Calculated properties

[HSE06-D3(BJ)//r2SCAN+rVV10] amorphous SiO2 with 4.1 F/nm², etch step (*O)SiF3 + CF3(g) → *O• + SiF3(CF3)(g) (CF3• breaking the last Si-O back bond, from the Si side; once the site has reacted with 1 HF), starting geometry around one Si atom: Si-F bonds of 1.56, 1.56 and 1.57 Å, Si-O bond of 1.60 Å, in a cell of 1.45 nm² (remark: not checked against measurements; one patch of a glass that a learned potential made; one site of one small amorphous model; the surface is metastable, as it has a lower form): energy of adsorption before the reaction step (negative if bound) = -0.26 eV, E_rxn, isolated reactants to isolated products = 2.68 eV, energy change from the separated reactants to the products as adsorbed, desorption not included = 2.41 eV, desorption energy of the product molecule = 0.27 eV